DFT results

LC-ωPBE-D3(BJ)/SMD//B3LYP-D4 gives the aqueous HCl + Ti(OH)₃(OHf(OH)₃) reaction that gives HfCl(OH)₃ + Ti(OH)₄ (un-ionized molecules at 1 M in pure water, without explicit solvation) (remark: checked against only a few measurements) a Gibbs free energy of reaction at 25 °C of -26.2 kJ mol⁻¹. LC-ωPBE-D3(BJ)/SMD//B3LYP-D4 predicts that the aqueous reaction CH3C(O)OOH + SiH(NH2)3 → CH3COOH + Si(OH)(NH2)3 (undissociated molecules at 1 mol/L in pure water, no explicit solvent) (remark: checked against only a few measurements) has a Gibbs free energy of reaction at 25 °C of -452.2 kJ mol⁻¹. LC-ωPBE-D3(BJ)/SMD//B3LYP-D4 predicts that the aqueous reaction HF + Y(OH)2(OYF(OH)(H2O))(H2O) → YF2(OH)(H2O) + Y(OH)3(H2O) (undissociated molecules at 1 mol/L in pure water, no explicit solvent) (remark: checked against only a few measurements; the continuum hydrates HF too weakly) has a Gibbs free energy of reaction at 25 °C of -32.0 kJ mol⁻¹. r2SCAN-D4/SMD//B3LYP-D4 gives the CH₃C(O)OOH + SiH(OH)₂(SiH₃) reaction yielding CH₃COOH + SiH(OH)₂(OSiH₃) in water (un-ionized molecules at 1 M in pure water, without explicit solvation) (remark: checked against only a few measurements) a Gibbs free energy of reaction at 25 °C of -533.2 kJ mol⁻¹. r2SCAN-D4/SMD//B3LYP-D4 predicts that the aqueous reaction H2O + Si(OH)3(NHSiH3) → SiH3(NH2) + Si(OH)4 (undissociated molecules at 1 mol/L in pure water, no explicit solvent) (remark: checked against only a few measurements) has a Gibbs free energy of reaction at 25 °C of -40.4 kJ mol⁻¹. PBE0-D3(BJ)/SMD//B3LYP-D4 gives the aqueous HCl + Hf(OH)₃(OAl(OH)₂(H₂O)) reaction that gives Al(OH)₃(H₂O) + HfCl(OH)₃ (un-ionized molecules at 1 M in pure water, without explicit solvation) (remark: checked against only a few measurements) a Gibbs free energy of reaction at 25 °C of -29.5 kJ mol⁻¹. ωB97M-V/SMD//B3LYP-D4 gives the CH₃C(O)OOH + SiH₄ reaction yielding CH₃COOH + SiH₃(OH) in water (un-ionized molecules at 1 M in pure water, without explicit solvation) (remark: checked against only a few measurements) a Gibbs free energy of reaction at 25 °C of -416.0 kJ mol⁻¹ and an electronic energy difference ΔEel (products minus reactants) of -425.0 kJ mol⁻¹. r2SCAN-D4/SMD//B3LYP-D4 predicts that the H₂O₂ + Ge(OH)₂(SiH₃)₂ reaction yielding H₂O + Ge(OH)₂(SiH₃)(OSiH₃) in water (un-ionized molecules at 1 M in pure water, without explicit solvation) (remark: checked against only a few measurements) has a Gibbs free energy of reaction at 25 °C of -448.8 kJ mol⁻¹. ωB97M-V/C-PCM//B3LYP-D4 predicts that the HF + GeF(GeH₃)₃ reaction yielding GeF₂(GeH₃)₂ + GeH₄ in water (un-ionized molecules at 1 M in pure water, without explicit solvation) (remark: checked against only a few measurements) has a Gibbs free energy of reaction at 25 °C of -37.1 kJ mol⁻¹. LC-ωPBE-D3(BJ)/SMD//B3LYP-D4 gives the Si(OH)₃(CH₃) + H₂O reaction yielding CH₄ + Si(OH)₄ in water (un-ionized molecules at 1 M in pure water, without explicit solvation) (remark: checked against only a few measurements) a Gibbs free energy of reaction at 25 °C of -94.5 kJ mol⁻¹. PBE0-D3(BJ)/SMD//B3LYP-D4 gives the HF + Si(SiH₃)₃(OSiH₃) reaction yielding SiF(SiH₃)₂(OSiH₃) + SiH₄ in water (un-ionized molecules at 1 M in pure water, without explicit solvation) (remark: checked against only a few measurements; the continuum hydrates HF too weakly) a Gibbs free energy of reaction at 25 °C of -106.4 kJ mol⁻¹. PBE0-D3(BJ)/SMD//B3LYP-D4 predicts that the aqueous H₂O₂ + Ge(OH)₃(OGeF₂(OH)) reaction that gives GeF₂(OH)(OOH) + Ge(OH)₄ (un-ionized molecules at 1 M in pure water, without explicit solvation) (remark: checked against only a few measurements) has a Gibbs free energy of reaction at 25 °C of 25.5 kJ mol⁻¹. ωB97M-V/SMD//B3LYP-D4 gives the aqueous reaction H2O + Hf(OH)3(NH2) → NH3 + Hf(OH)4 (undissociated molecules at 1 mol/L in pure water, no explicit solvent) (remark: checked against only a few measurements) a Gibbs free energy of reaction at 25 °C of -81.3 kJ mol⁻¹ and an electronic energy difference ΔEel (products minus reactants) of -55.3 kJ mol⁻¹. ωB97M-V/C-PCM//B3LYP-D4 predicts that the HF + SiH₂(OH)(OSiH₃) reaction yielding SiH₂F(OH) + SiH₃(OH) in water (un-ionized molecules at 1 M in pure water, without explicit solvation) (remark: checked against only a few measurements) has a Gibbs free energy of reaction at 25 °C of -25.6 kJ mol⁻¹. DLPNO-CCSD(T)/CBS//B3LYP-D4 plus ωB97M-V/SMD solvation gives the aqueous reaction SiH2F(GeH3) + H2O → SiHF(OH)(GeH3) + H2 (undissociated molecules at 1 mol/L in pure water, no explicit solvent) (remark: checked against only a few measurements) a Gibbs free energy of reaction at 25 °C of -80.8 kJ mol⁻¹. ωB97M-V/SMD//B3LYP-D4 predicts that the aqueous HBr + Ti(OH)₃(NHTi(OH)₃) reaction that gives Ti(OH)₃(NH₂) + TiBr(OH)₃ (un-ionized molecules at 1 M in pure water, without explicit solvation) (remark: checked against only a few measurements) has a Gibbs free energy of reaction at 25 °C of -111.7 kJ mol⁻¹ and an electronic energy difference ΔEel (products minus reactants) of -105.8 kJ mol⁻¹.